1. amorphous ZrO2, reaction Zr-O + H2O → Zr-OH + H-O of one molecule with one Zr-O bond, at one 2.05 Å bond picked as typical, with the attacked Zr bonded to 7 O, and the leaving O to 3 Zr at angles of 98° and 140° to the bond, with the molecule beside it, before it reacts: r2SCAN+rVV10 (remark: a learned potential made the glass; other bonds change too) Bader charge of the attacked Zr 2.66 e, Bader charge of the leaving O -1.32 e, Bader charge of the molecule's O -1.33 e, Bader charge of the transferred H 0.64 e